First-principles data

GaGeO3 in P-31m, No. 162, temperature: 300 by Boltzmann equation in PET-MAD, on a structure that the potential relaxed and DFT didn't -> mean lattice thermal conductivity at 300 K by the Boltzmann equation in a learned potential 22.61 W/(m K), lattice thermal conductivity in its best direction at 300 K by the Boltzmann equation in a learned potential 26.22 W/(m K), lattice thermal conductivity in its worst direction at 300 K by the Boltzmann equation in a learned potential 15.40 W/(m K), ratio of the best direction's lattice thermal conductivity to the worst's at 300 K by the Boltzmann equation in a learned potential 1.70, mean lattice thermal conductivity with one isotope of each element at 300 K by the Boltzmann equation in a learned potential 23.06 W/(m K), mean width of the phonons, as a share of their frequency, at 300 K by the Boltzmann equation in a learned potential 1.37 %